Calculated properties

r²SCAN run on Ni9RuGa2 (P4/mmm) finished: site moments (Ru) = 1.59 μB
r2SCAN+U run on rhombohedral Zn2CoWO6 (R3) finished: electron density of states mass = 5.0 m_e, effective density of conduction states at 300 K = 2.8e+20 per cm³, distance to the next conduction band of its spin = 0.08 eV, hole mass = 3.8 m_e, hole density of states mass = 7.0 m_e, effective density of valence states at 300 K = 4.6e+20 per cm³
r²SCAN run on rhombohedral CrSnSe3 (R-3) finished: log moment slope with log volume = 0.70, hydrostatic bulk modulus = 63.7 GPa
r²SCAN run on hexagonal Y5Pb3 (P63/mcm) finished: resistivity times mean free path along worst axis = 61.5 ×10⁻¹⁶ Ω m², spin polarisation of current = 42 %
r2SCAN+U run on monoclinic MgFe2AsO4 (C2/c) finished: volume = 11.2 Å³ per atom
r²SCAN run on CuInAl4Se8 (C2) finished: electron mass (at 3° from c) = 0.19 m_e, electron mass (at 3° from the normal to the bc plane) = 0.25 m_e, electron mass (along b) = 0.34 m_e
r²SCAN run on monoclinic Na3NpS4 (P2/c) finished: magnetic moment = 0.00 μB per atom
r2SCAN+rVV10 run on monoclinic C2H3Cd2N3O5S (C2/c) finished: electron mass (at 20° from the normal to the ab plane) = 0.56 m_e, electron mass (along b) = 0.61 m_e, electron mass (at 20° from a) = 0.63 m_e
r²SCAN run on orthorhombic ZrRhGe (Pnma) finished: resistivity times mean free path along worst axis = 24.5 ×10⁻¹⁶ Ω m²
r2SCAN+rVV10 run on Sn3SbTe4 (I4/mmm) finished: colour CIELAB (L*) = 89, colour CIELAB (a*) = 3, colour CIELAB (b*) = 0.00, colour CIELAB (C*) = 3
r2SCAN+SOC run on monoclinic C8H20ClCrNO3 (C2) finished: valence spin splitting = 0.00 meV, conduction spin splitting = 0.00 meV
r2SCAN+rVV10 run on orthorhombic NaLiGeSe3 (Cmcm) finished: electron mass (along a) = 0.13 m_e, electron mass (along c) = 0.46 m_e, electron mass (along b) = 0.51 m_e
r²SCAN run on Rb2ScIO6 (R-3m) finished: volume = 14.8 Å³ per atom
r²SCAN run on orthorhombic Mg11Ni4Ga9 (Cmmm) finished: resistivity times mean free path along worst axis = 14.6 ×10⁻¹⁶ Ω m²
r2SCAN+U run on CoIrF6 (R-3) finished: volume = 12.4 Å³ per atom
r²SCAN run on BaAgZn2 (Cmcm) finished: wavelength (dip in reflectance) = 470 nm, reflectance (dip in reflectance) = 53 %
r²SCAN run on Cu6InAl (Pmm2) finished: absorption of a small sphere in water (400 to 700 nm) = 27 μm²/μm³, absorption of a small sphere in water (700 to 1350 nm) = 1.2 μm²/μm³
r2SCAN+SOC run on trigonal K2OsCdH6 (P-3m1) finished: r2SCAN gap with the coupling = 2.27 eV
r²SCAN run on orthorhombic TbNiSn (Pnma) finished: elastic constant (C44) = 51.5 GPa, elastic constant (C55) = 51.6 GPa, elastic constant (C66) = 52.6 GPa
r2SCAN shifted to the HSE06 gap run on hexagonal LuHPo (P-6m2) finished: computed onset above band gap = 0.44 eV, onset of direct absorption at 10 per μm = 2.89 eV, direct absorption at 589 nm = 0.00 per μm, efficiency of an ideal solar cell 0.5 μm thick by direct absorption = 13.0 %
r²SCAN run on rhombohedral Ti6Al7 (R-3m) finished: states at the Fermi level = 0.52 per eV per atom
r2SCAN+U run on monoclinic YbV4O8 (P21/c) finished: nearest neighbours (V–O) = 1.91 Å, nearest neighbours (Yb–O) = 2.29 Å
r²SCAN run on rhombohedral Zr2MnZn16 (R3m) finished: bulk modulus = 109 GPa
r2SCAN+rVV10 run on C16H13NO2 (P-1) finished: computed least direct gap = 2.60 eV